First-principles data

According to RPBE//PBE0-D3(BJ), the gas-phase reaction WO2Br2 → WO2Br + Br (remark: not checked against measurements) has a reaction enthalpy at 298 K of 361.1 kJ/mol.

According to HSE06 on r2SCAN geometries, an O atom (bonded to 1 In and 3 Zn; 3.33 Å from the defect) at an O vacancy holding one H (charge -1; as H on metal; the missing O was bonded to 1 In and 3 Zn; nearest metals Zn at 1.5 Å, Zn at 2.0 Å, Zn at 2.1 Å, In at 2.1 Å and In at 3.5 Å) in non-crystalline In-Zn oxide of metal composition In:Zn = 1:3 (remark: such values missed their lab check; a learned potential made the glass; it may ionize in a larger cell; metals trap two of the electrons, and in HSE06 such forms are almost never as stable as charge +1; the sign means little, as η is near 1) has a ¹⁷O quadrupolar coupling constant C_Q of 2.96 MHz.

According to r2SCAN+rVV10, SOCl2 adsorbed on hydroxylated monoclinic ZrO2(-111), with 4.5 bridging OH per nm² (coverage 0.75 per nm², intact) (remark: not checked against measurements; at best metastable, as a reacted form is lower in r2SCAN+rVV10) has an adsorption energy E_ads (negative = exothermic) of -0.97 eV.

At the vdW-DF2 level, clean RuAl(110) with adsorbed SiHCl3 (associative (non-dissociative) adsorption at 1.00 nm⁻²) (remark: the same calculation in r2SCAN+rVV10 missed its lab check; at best metastable, as a reacted form is lower in r2SCAN+rVV10) shows an adsorption energy E_ads (negative = exothermic) of -0.42 eV.

At the RPBE on rescaled r2SCAN geometries level, a free-standing 3.11 nm thick (111) film of Ir (space group Fm-3m) (14 atomic layers, with 7.8 H atoms/nm² adsorbed in an ordered layer on the top face, 300 K, current along [1-21]) (remark: not checked against measurements) shows a Sharvin conductance per unit width with EF shifted by -0.2 eV of 59.5 G₀/nm, a Sharvin conductance per unit width with EF shifted by -0.1 eV of 59.6 G₀/nm, a Sharvin conductance per unit width with EF shifted by +0.1 eV of 60.4 G₀/nm and a Sharvin conductance per unit width with EF shifted by +0.2 eV of 60.1 G₀/nm.

According to r2SCAN-D4//ωB97X-D3(BJ), the homogeneous gas-phase silylation step IrCl(CO)3 + Si2H6 → Ir(SiH3)(CO)3 + SiH3Cl (remark: not checked against measurements) has an enthalpy of reaction at 298 K of -53.5 kJ/mol.

According to rev-vdW-DF2//r2SCAN+rVV10, trimethylsiloxy-functionalized α-cristobalite SiO2(101) (2.4 OSiMe3 and 2.4 OH per nm²) with adsorbed COS (associative (non-dissociative) adsorption at 0.61 nm⁻²) (remark: not checked against measurements; one of several forms of this termination; at best metastable, as a reacted form is lower in r2SCAN+rVV10) has an adsorption energy E_ads (negative = exothermic) of -0.30 eV.

At the ωB97M-V/SMD//B3LYP-D4 with 12 explicit outer waters level, the uncharged aqueous species [Zr(C6H5O7)(OH)(H2O)4] (square antiprismatic, singlet, ligand bound by 1 alcohol O and 2 carboxyl O, protonated at carboxyl O; ligand, in any protonation state: citrate) shows a summed IAO partial charge of the outer waters of 0.13 e.